{"compound": "CoRhAl6", "space_group": "P-6m2", "method": "DFT (r2SCAN)", "ΔH_f [eV per atom]": -0.52}